Computed values

DFT (r2SCAN) gives CaPd3C (Pm-3m) a magnetization M of 0.00 μ_B/atom.